DFT results

clean (110) surface of tungsten, tricarbonyl(trimethylenemethane)ruthenium adsorbed on a full inhibitor layer of 3-hexyne (bound by hexyne → C6H9* + ½ H2; 3.4 per nm²), lateral cell area: 1.48 nm² by transition-state theory on optB88-vdW//r²SCAN+rVV10 (remark: not checked against measurements; with estimated vibrations) → log10[k$_{des}$,mol (s⁻¹)] at 150 °C 11.7, log10[k$_{des}$,mol (s⁻¹)] at 250 °C 12.9
SiOCH, modeled as methylated amorphous SiO$_2$ with 2.8 Si-CH$_3$ and 1.4 OH per nm², tricarbonyl(trimethylenemethane)ruthenium adsorbed on a full inhibitor layer of acetic acid (bound by AcOH + OH* → C2H3O2* + H2O; 0.7 per nm²), lateral cell area: 1.45 nm² by transition-state theory on HSE06-D3(BJ)//r²SCAN+rVV10 (remark: not checked against measurements; one patch of a glass that a learned potential made; the slab may have a lower form; with estimated vibrations) → log10[k$_{des}$,mol (s⁻¹)] at 150 °C 11.9, log10[k$_{des}$,mol (s⁻¹)] at 250 °C 13.0
clean (001) surface of C54-TiSi$_2$, tetrakis(dimethylamido)hafnium adsorbed on a full inhibitor layer of 3-hexyne (bound by hexyne → C6H9* + H*; 2.6 per nm²), lateral cell area: 1.57 nm² by transition-state theory on r²SCAN+rVV10 (remark: not checked against measurements; the slab has a lower form; with estimated vibrations) → log10[k$_{des}$,mol (s⁻¹)] at 150 °C 12.3
bare TiN(100), TiCl4 adsorbed on a full inhibitor layer of butanethiol (bound by BuSH → C4H9S* + ½ H2; 5.6 per nm²), less one molecule per cell,, 1.78 nm² cell by transition-state theory on rev-vdW-DF2//r²SCAN+rVV10 (remark: not checked against measurements; its electronic state is in doubt; the reference layer relaxed to a lower form; with estimated vibrations) → log10[k$_{des}$,mol (s⁻¹)] at 150 °C 12.7
NH$_2$/NH-terminated amorphous Si$_3$N$_4$ (4.3 NH$_2$/nm², 4.3 NH/nm²), Mo(CO)6 adsorbed on a full inhibitor layer of pivalic acid (bound by tBuCOOH + NH2* → C5H9O2* + NH3; 3.4 per nm²), lateral cell area: 1.16 nm² by transition-state theory on ωB97M-V//r²SCAN+rVV10 (remark: not checked against measurements; one patch of a glass that a learned potential made; the slab has a lower form; with estimated vibrations) → log10[k$_{des}$,mol (s⁻¹)] at 150 °C 12.8
amorphous Al$_2$O$_3$ film surface with an areal OH density of 7.2/nm², tetrakis(dimethylamido)molybdenum adsorbed on a full inhibitor layer of aniline (bound by aniline + OH* → C6H6N* + H2O; 4.5 per nm²), less one molecule per cell,, lateral cell area: 1.11 nm² by transition-state theory on r²SCAN+rVV10 (remark: not checked against measurements; one patch of a glass that a learned potential made; the slab has a lower form; with estimated vibrations) → log10[k$_{des}$,mol (s⁻¹)] at 150 °C 11.8
clean (0001) surface of ruthenium, bis(ethylcyclopentadienyl)ruthenium adsorbed on a full inhibitor layer of ethanol (bound by EtOH → C2H5O* + ½ H2; 5.7 per nm²), less one molecule per cell,, lateral cell area: 1.57 nm² by transition-state theory on rev-vdW-DF2//r²SCAN+rVV10 (remark: not checked against measurements; with estimated vibrations) → log10[k$_{des}$,mol (s⁻¹)] at 150 °C 12.4
clean (111) surface of copper, bis(ethylcyclopentadienyl)ruthenium adsorbed on a full inhibitor layer of aniline (bound by aniline → C6H6N* + ½ H2; 5.4 per nm²), less one molecule per cell,, lateral cell area: 1.48 nm² by transition-state theory on rev-vdW-DF2//r²SCAN+rVV10 (remark: not checked against measurements; with estimated vibrations) → log10[k$_{des}$,mol (s⁻¹)] at 150 °C 12.2
amorphous HfO2 with 6.7 OH per nm², (cyclopentadienyl)tris(dimethylamido)hafnium adsorbed on a full inhibitor layer of aniline (bound by aniline + OH* → C6H6N* + H2O; 4.2 per nm²), 1.19 nm² cell by transition-state theory on ωB97M-V//r²SCAN+rVV10 (remark: not checked against measurements; one patch of a glass that a learned potential made; with estimated vibrations) → log10[k$_{des}$,mol (s⁻¹)] at 150 °C 10.3, log10[k$_{des}$,mol (s⁻¹)] at 250 °C 12.0
clean (110) surface of molybdenum, HfCl4 adsorbed on a full inhibitor layer of bis(dimethylamino)dimethylsilane (bound by SiMe2(NMe2)2 → SiC6H17N2* + ½ H2; 2.0 per nm²), lateral cell area: 1.54 nm² by transition-state theory on rev-vdW-DF2//r²SCAN+rVV10 (remark: not checked against measurements; it binds more strongly between the inhibitors; rates may be too high at low temperature; with estimated vibrations) → log10[k$_{des}$,mol (s⁻¹)] at 150 °C 12.5